First-principles data

We ran HISS on a (101) film of CdO (about 10 Å thick, with Hg for the outermost Cd) and found that its ionisation energy is 7.25 eV.

We ran r2SCAN+D4 on MgIn2S2Te2 (space group C2) (remark: doubtful: it includes the strain energy of another functional's geometry) and found that its formation energy per atom is -0.82 eV atom⁻¹.

We ran DFT (r2SCAN) on a Zr-for-Ta substitution (ZrTa) (site 1 of 3) in Ta3Nb2C2N3 (space group P3m1) (1/12 substitution) and found that its substitution energy is 0.36 eV.

We ran PET-MAD-S 1.6 (machine-learned potential) on In5P2As3 (space group C2) and found that its G_Hill is 26.30 GPa, its isotropic Young's modulus in the Voigt–Reuss–Hill (VRH) scheme is 68.72 GPa, its ν (Hill average) is 0.307, its Vickers hardness (empirical model) is 3.971 GPa, its isotropic aggregate V_P is 4.243 km/s and its transverse acoustic velocity v_T in polycrystalline form is 2.241 km/s.

We ran hybrid DFT (HSE06) on the (010) surface of Ti-Bi compound TiBi2 (space group Fddd) (5.1 Å thick layer) (remark: doubtful: it includes the strain energy of another functional's geometry) and found that its surface energy is 0.77 J m⁻².

We ran PET-MAD-S 1.6 (machine-learned potential) on the hafnium titanium silicide Hf5TiSi4 (space group P4/m) and found that its transverse acoustic velocity v_T in polycrystalline form is 3.077 km/s and its Debye temperature from elastic wave velocities is 389.6 K.

We ran DFT-PBEsol on the palladium carbide Pd3C (space group P6_322) and found that its C33 is 287.2 GPa, its C44 is 77.87 GPa, its ν (Hill average) is 0.363, its isotropic aggregate V_P is 5.261 km/s, its transverse acoustic velocity v_T in polycrystalline form is 2.442 km/s and its Debye temperature from elastic wave velocities is 350.3 K.

We ran vdW-DF3-opt2 on the (100) surface of NbCu2 (space group I4/mmm) (4.1 Å film) and found that its N(E) within ~0.2 eV of E_F is 0.918 states/eV per atom.

We ran DFT (r2SCAN) on the uranium molybdenum tungsten nitride U2MoWN8 (space group I4/mmm) and found that its N(E) within ~0.4 eV of E_F is 0.442 states/eV per atom and its highest Γ-point phonon frequency of the simulation cell is 737.5 cm^-1.

We ran optB86b-vdW on a C-for-N substitution (CN) in barium cobalt nitride BaCo2N2 (space group I4/mcm) (1/12 substitution) (remark: doubtful: it includes the strain energy of another functional's geometry) and found that its substitution energy is 1.40 eV.

When the (100) surface of AgPS (space group Pnma) (11.8 Å film) is calculated with HISS, the calculated band-gap energy is 1.15 eV.

We ran DFT (r2SCAN) on a neutral Te vacancy (site 4 of 4) in Pb8Se3Te5 (space group P-4m2) (32-atom cell, from the pure elements) and found that its E_form is 2.27 eV.